Ir1 Mn2 Rh1 Si2 Ti2 (P-4m2)
functional: r²SCAN
average volume per atom: 12.6 Å3/atom